{"formula": "monoclinic SrTeO4", "sg": "P2/c", "case": "(001) surface, film thickness 10.6 Å", "xc": "DFT-LDA", "calculated band gap [eV]": 2.09}
{"formula": "monoclinic Al2S3", "sg": "C2/m", "case": "(100) surface, film thickness 7.4 Å", "xc": "HSE12", "calculated band gap [eV]": 3.01, "experimental value": "bulk Al2S3 (α, P61): band gap 4.1 eV (300 K)"}
{"formula": "orthorhombic ZnSiO3", "sg": "Pnma", "xc": "HSE", "calculated band gap [eV]": 5.90}
{"formula": "Cs2PdHgCl6", "sg": "I4/mmm", "xc": "optB88-vdW", "calculated band gap [eV]": 1.40}